Simulation summary

Formula, Symmetry, Theory, Polycrystalline longitudinal sound velocity [km s⁻¹], Polycrystalline transverse sound velocity [km s⁻¹], Debye temperature derived from elastic moduli [K]
Y4AlGaSi4, C2/m, DFT-HSE06, 6.011, 3.555, 429.6